1. Hf4NiGe4 (Pnma), (010) surface, no spin: DFT (PBEsol) E_surf 1.80 J m-2
2. GeN2Sc3 (P63/mmc, No. 194), H interstitial defect (H_i): r2SCAN meta-GGA H binding energy (one added atom) -0.35 eV, relaxation volume of one H interstitial 1.5 Å3, change in the cell's net magnetic moment due to a single hydrogen interstitial 0.00 Bohr magnetons
3. CoIr (Pmma, No. 51): r2SCAN meta-GGA B_0 274 GPa
4. AuBaSn3 (I4mm, No. 107), (100) slab: r2SCAN meta-GGA E_surf 0.52 J m-2
5. TiVO3 (R-3): r2SCAN meta-GGA modulus of elasticity in shear 90 GPa, Young's modulus (Y) 236 GPa
6. CaMn4Si2 (P42/mnm, No. 136): r2SCAN meta-GGA B_0 71 GPa
7. Co2B (I4/mcm), (321) surface: r2SCAN meta-GGA E_surf 2.80 J m-2
8. B2MoTi (Amm2, No. 38): r2SCAN meta-GGA cell volume per atom 10.2 Å³ per atom
9. Zn8SbO5(BO3)2(OH)3 (C2): G0W0 with the Bethe-Salpeter equation (from r2SCAN) calculated G0W0+BSE optical gap 0.77 eV, G0W0-BSE energy of the first direct exciton 0.77 eV, calculated exciton binding energy included in the optical gap 1.66 eV
10. AlHf3 (Cmcm, No. 63): r2SCAN meta-GGA modulus of elasticity in shear 61 GPa, Young's modulus (Y) 155 GPa
11. CaCuF5 (C2/c, No. 15): r2SCAN meta-GGA mass density 3.42 g/cm3, formation energy with respect to competing phases 9 meV atom⁻¹, cohesive energy 4.24 eV per atom
12. GePdY (Imm2, No. 44), (031) slab: RPBE adsorption energy of intact O2 (RPBE) -3.44 eV